Ta3MoSeS7 (No. 160) was studied in r2SCAN+rVV10, where its nearest-neighbour bond length d(Mo–S) equals 2.42 Å, its nearest-neighbour bond length d(Ta–S) equals 2.46 Å and its nearest-neighbour bond length d(Mo–Se) equals 2.54 Å.

Within r2SCAN+U+rVV10, KVCl3 (No. 194) is found to have a nearest-neighbour bond length d(V–Cl) of 2.47 Å and a nearest-neighbour bond length d(K–Cl) of 3.44 Å.

Within r2SCAN meta-GGA, TiFePd2 (No. 123) is found to have a nearest-neighbour bond length d(Fe–Pd) of 2.72 Å and a nearest-neighbour bond length d(Ti–Pd) of 2.72 Å.

NiHg (No. 221) was studied in r2SCAN meta-GGA, where its nearest-neighbour bond length d(Ni–Hg) equals 2.69 Å.

Within r2SCAN meta-GGA, CaCrMnC2 (No. 119) is found to have a nearest-neighbour bond length d(Cr–C) of 1.98 Å, a nearest-neighbour bond length d(Mn–C) of 1.98 Å and a nearest-neighbour bond length d(Ca–C) of 3.03 Å.

C10H14Cl6Ga2S2 (No. 15) was studied in r2SCAN+rVV10, where its nearest-neighbour bond length d(C–H) equals 1.08 Å, its nearest-neighbour spacing d(C–C) equals 1.39 Å, its nearest-neighbour bond length d(C–S) equals 1.80 Å and its nearest-neighbour bond length d(Ga–Cl) equals 2.16 Å.

Within r2SCAN+rVV10, C5H8Cl3MnNO (No. 14) is found to have a nearest-neighbour bond length d(H–O) of 0.98 Å, a nearest-neighbour bond length d(N–H) of 1.03 Å, a nearest-neighbour bond length d(H–C) of 1.08 Å, a nearest-neighbour bond length d(H–Cl) of 2.18 Å, a nearest-neighbour bond length d(Mn–O) of 2.21 Å and a nearest-neighbour bond length d(Mn–Cl) of 2.48 Å.

MgPd2Zn2 (No. 127) was studied in r2SCAN meta-GGA, where its nearest-neighbour bond length d(Pd–Zn) equals 2.55 Å and its nearest-neighbour bond length d(Mg–Pd) equals 2.78 Å.